DFT results

compound & space group & method & result \\
\hline
Cs2Be3S4 & Ibam, no. 72 & PBE & formation energy -1.10 eV per atom \\
Ti2Cu5In & P4/mmm & r2SCAN & G 34 GPa; Young modulus 95 GPa \\